When a Ga atom (bonded to 5 O at 1.85 to 2.06 Å) in underdense amorphous InGaZnO4 of density 4.75 g/cm³ (pristine, quenched model 7) is calculated with r²SCAN with semicore states (remark: such values missed their lab check; a learned potential made the glass), the nuclear quadrupole coupling constant C_Q of ⁷¹Ga is 8.7 MHz.